clean (110) surface of tungsten, surface W atom (bonded to 10 W, and to C and Cu of the adsorbate; level with the adsorbate-free surface's top heavy atom) beside the adsorbed product of the step Cu(acac)2 → Cu(acac)* + acac*, coverage 0.88 per nm²; r2SCAN+rVV10 (remark: the product may have lower forms); shortest bond length W-W: 2.69 Å; longest bond length W-W: 3.29 Å; bond length W-C (to the adsorbate): 2.35 Å; bond length W-Cu (to the adsorbate): 2.60 Å